First-principles data

| formula | case | functional | remark | result |
|---|---|---|---|---|
| Rh(CH2CHCHCH2)Cp adsorbed on Rh(211) precovered with 7.3 CO per nm² | supercell area of 1.78 nm² | optB88-vdW//rev-vdW-DF2 | the same calculation in rev-vdW-DF2 missed its lab check on clean surfaces; it binds differently on the clean surface | adsorption energy difference from the bare surface (positive if weaker) 0.60 eV |
| clean Pt(111) | O atom (in C5MoO5; bonded to C and Mo) of reacted Mo(CO)6 (split into C5MoO5 (on Pt) and CO (on Pt)), adsorbed at a surface density of 0.94 × 10¹⁴ per cm² | RPBE ΔSCF on r²SCAN+rVV10 geometries | not checked against measurements; other products may be lower | core-level shift (CLS) of O 1s, after addition of the surface's pre-adsorption work function, with respect to O bound to C in the free hexacarbonylmolybdenum(0) molecule -3.21 eV |